Computed values

formula	symmetry	system	theory	mean transverse strain [%]
K2NiF4-type distrontium stannate	I4/mmm	-1% uniaxial strain parallel to [110]	DFT-HSE06	0.261
rhombohedral SnGe3Se2Te2	R3m	-1.5% uniaxial strain parallel to [1-100]	r²SCAN+rVV10	0.582
β-caesium lead bromide	-	-2% uniaxial strain parallel to [001]	DFT-HSE06	0.627
tetragonal PdPtCo2	P4/mmm	+1% uniaxial strain parallel to [001]	DFT-PBEsol	-0.309
tetragonal Zn2HgCdS4	I-42m	-1% uniaxial strain parallel to [001]	DFT-HSE06	0.422
trigonal Sn3S2Te4	P3m1	+4.5% uniaxial strain parallel to [11-20]	rev-vdW-DF2	-2.978
Sn3Ge2SiN8	R3m	-0.5% uniaxial strain along [1-100]	DFT-HSE06	0.108
skippenite (Bi2Se2Te)	R-3m	+1.2% uniaxial strain parallel to [0001]	HSE06+D3	-0.154